DFT results

* amorphous SiCN:H with a hydrogen content of 39 at.% (simulation cell Si36N22C28H54), reaction Si-N + HCl → Si-Cl + H-N of one molecule with one Si-N bond, one typical site, r(Si–N) = 1.77 Å, CN of attacked Si = 1 N + 3 C, CN of leaving N = 3 Si, θ(Si–N–Si) = 113°, 119° from the reacting bond: r2SCAN+rVV10 (remark: the glass is a bond-switching model) ZPE correction to the energy of the unreacted molecule next to the bond (relative to the free gas and bare glass) 0.03 eV, ZPE correction to ΔE_rxn (relative to the separated gas molecule and glass) 0.14 eV
* methyl-terminated OSG (SiCOH) with Me/Si ≈ 0.33 (Si30C10O55H30 cell), reaction Si-CH3 + NH3 → Si-NH2 + CH4 of one molecule with one Si-CH3 bond, scissile bond of 1.83 Å chosen to give a low-energy product, attacked Si center bearing 3 O and 1 C, departing C bearing 3 H and 1 Si, angled 109°, 112° and 113° from that bond: r2SCAN+rVV10 (remark: the glass is a bond-switching model) ZPE correction to the energy of the unreacted molecule next to the bond (relative to the free gas and bare glass) 0.14 eV, zero-point energy correction to the transition-state energy relative to the free gas and the empty glass -0.07 eV, vibrational zero-point term in the reaction energy (starting from the free molecule and the gas-free glass, ending with the by-product as free gas) -0.01 eV
* SiOₓ glass (x = 1.75, simulated as Si40O70), reaction Si-O + HF → Si-F + H-O of one molecule with one Si-O bond, one site chosen for a low-lying TS, d(Si–O) = 1.63 Å, ∠Si–O–Si = 119°, 4 O on the attacked Si, 2 Si on the leaving O: r2SCAN+rVV10 (remark: the glass is a bond-switching model) ZPE correction to the energy of the unreacted molecule next to the bond (relative to the free gas and bare glass) 0.08 eV
* F-doped silicon oxide (SiOF) with 7 at.% F (amorphous Si36F8O68 model), reaction Si-O + NH3 → Si-NH2 + H-O of one molecule with one Si-O bond, at one Si–O bond (1.61 Å) chosen for its low-lying transition state, where the attacked Si has 1 F and 3 O neighbors and the leaving O has 2 Si neighbors and a bond angle of 135°: r2SCAN+rVV10 (remark: the glass is a bond-switching model; other bonds change too) ZPE correction to the energy of the unreacted molecule next to the bond (relative to the free gas and bare glass) 0.15 eV
* hydrogenated amorphous silicon nitride (SiN:H) with 20% H (modelled as Si44N62H26), reaction Si-N + H2 → Si-H + H-N of one molecule with one Si-N bond, at one 1.78 Å bond picked for a low product, with the attacked Si bonded to 4 N, and the leaving N to 3 Si at angles of 124° and 124° to the bond: r2SCAN+rVV10 (remark: the glass is a bond-switching model) ZPE correction to the energy of the unreacted molecule next to the bond (relative to the free gas and bare glass) 0.12 eV, ZPE correction to ΔE_rxn (relative to the separated gas molecule and glass) 0.29 eV
* P2O5-SiO2 glass with an atomic ratio Si:P of 8:1 (model composition Si32P4O74), reaction Si-O + H2O → Si-OH + H-O of one molecule with one Si-O bond, one representative site, d(Si–O) = 1.62 Å, ∠Si–O–Si = 148°, attacked Si bound to 4 O, leaving O to 2 Si: r2SCAN+rVV10 (remark: the glass is a bond-switching model) ZPE correction to the energy of the unreacted molecule next to the bond (relative to the free gas and bare glass) 0.10 eV, zero-point energy correction to the transition-state energy relative to the free gas and the empty glass 0.02 eV, ZPE correction to ΔE_rxn (relative to the separated gas molecule and glass) 0.10 eV
* a-Si:H supercell of composition H12Si108 (hydrogen atomic fraction 10%), reaction Si-H + HF → Si-F + H2 of one molecule with one Si-H bond, at one 1.49 Å bond picked as typical, with the attacked Si bonded to 2 H and 2 Si, and the leaving H to 1 Si: r2SCAN+rVV10 (remark: a learned potential made the glass; some cells of the glass have a lower form) ZPE correction to the energy of the unreacted molecule next to the bond (relative to the free gas and bare glass) 0.07 eV, zero-point energy correction to the transition-state energy relative to the free gas and the empty glass -0.03 eV, vibrational zero-point term in the reaction energy (starting from the free molecule and the gas-free glass, ending with the by-product as free gas) -0.13 eV
* hydrogenated amorphous silicon carbonitride (SiCN:H) with 21% H (modelled as Si46N32C26H28), reaction Si-H + NH3 → Si-NH2 + H2 of one molecule with one Si-H bond, at one 1.49 Å bond picked for a low transition state, with the attacked Si bonded to 1 H and 3 C, and the leaving H to 1 Si: r2SCAN+rVV10 (remark: the glass is a bond-switching model; this glass's gap and easiest reactions may be those of defects) ZPE correction to the energy of the unreacted molecule next to the bond (relative to the free gas and bare glass) 0.08 eV, vibrational zero-point term in the reaction energy (starting from the free molecule and the gas-free glass, ending with the by-product as free gas) -0.18 eV
* amorphous silicon oxycarbide with 9% C and no H (modelled as Si42C10O64), reaction Si-C + H2O → Si-OH + H-C of one molecule with one Si-C bond, at one 1.89 Å bond picked as typical, with the attacked Si bonded to 2 O and 2 C, and the leaving C to 4 Si at angles of 84°, 103° and 112° to the bond: r2SCAN+rVV10 (remark: the glass is a bond-switching model) ZPE correction to the energy of the unreacted molecule next to the bond (relative to the free gas and bare glass) 0.12 eV, zero-point energy correction to the transition-state energy relative to the free gas and the empty glass 0.01 eV, ZPE correction to ΔE_rxn (relative to the separated gas molecule and glass) 0.14 eV
* non-crystalline Al2SiO5, reaction Si-O + HF → Si-F + H-O of one molecule with one Si-O bond, at one typical 1.7 Å bond of the attacked SiO4 unit, leaving O shared by 2 Si and 1 Al, its other bonds at 92° and 139° to this one: r2SCAN+rVV10 (remark: a learned potential made the glass; other bonds change too; includes a lasting rearrangement of the glass) ZPE correction to the energy of the unreacted molecule next to the bond (relative to the free gas and bare glass) 0.05 eV, zero-point energy correction to the transition-state energy relative to the free gas and the empty glass -0.01 eV, ZPE correction to ΔE_rxn (relative to the separated gas molecule and glass) 0.11 eV
* non-crystalline ZrO2, reaction Zr-O + NH3 → Zr-NH2 + H-O of one molecule with one Zr-O bond, one bond chosen as representative, 2.02 Å long, coordination 7 O at the attacked Zr and 3 Zr at the leaving O, angles to the bond at that O 107° and 145°: r2SCAN+rVV10 (remark: a learned potential made the glass; other bonds change too) ZPE correction to the energy of the unreacted molecule next to the bond (relative to the free gas and bare glass) 0.17 eV
* non-crystalline HfO2, reaction Hf-O + NH3 → Hf-NH2 + H-O of one molecule with one Hf-O bond, one bond chosen as representative, 2.25 Å long, coordination 6 O at the attacked Hf and 3 Hf at the leaving O, angles to the bond at that O 106° and 140°: r2SCAN+rVV10 (remark: a learned potential made the glass; other bonds change too) ZPE correction to the energy of the unreacted molecule next to the bond (relative to the free gas and bare glass) 0.16 eV